First-principles data

r2SCAN meta-GGA run on TiC (Fm-3m, #225), tin diffusing interstitially finished: QTAIM (Bader) net atomic charge of Sn at the saddle point = 1.07 e, transition-state tin magnetic moment = 0 μ_B, relaxation volume at the saddle point = 30.6 Å3, closest Sn-C contact in the saddle-point configuration = 1.96 Å, closest Sn-Ti contact in the saddle-point configuration = 2.23 Å
r2SCAN on r2SCAN+rVV10 geometries run on (101) face of alpha-cristobalite SiO2 with 2.4 O-bound trimethylsilyl groups and 2.4 OH groups per square nanometre, Sn atom (bonded to 4 Cl, and to O of the surface) of intact adsorbed SnCl4, coverage 0.61 × 10¹⁴ cm⁻² (remark: one of several forms of this termination; less sure, as electrons probably drifted into a level that the hole pulls down) finished: Bader charge of Sn with the core hole (hole charge included) = 2.25 e, Bader electrons gained by the adsorbate upon core-hole creation (overestimates the charge transfer) = 0.19
r2SCAN on r2SCAN+rVV10 geometries run on hydroxylated rutile SnO2(110) slab, 4.7 terminal OH and 4.7 μ-OH per nm², surface Sn atom (bonded to 5 O, and to O of the adsorbate; 1.9 Å below the adsorbate-free surface's top heavy atom) beside the adsorbed product of the step OH* + HCOOH → O2CH* + H2O, coverage 0.78 × 10¹⁴ cm⁻² (remark: the product may have lower forms) finished: net Bader charge of the tin atom in the ground state = 2.58 e, Bader charge of Sn with the core hole (hole charge included) = 2.90 e
r2SCAN meta-GGA run on NbAl3 (I4/mmm, #139), tin diffusion by exchange with a vacancy, occupying the Al lattice site, associated with a missing Al atom finished: QTAIM (Bader) net atomic charge of Sn at the saddle point = -1.05 e, transition-state tin magnetic moment = 0 μ_B, relaxation volume at the saddle point = 4.8 Å3, closest Sn-Al contact in the saddle-point configuration = 2.77 Å, closest Sn-Nb contact in the saddle-point configuration = 2.86 Å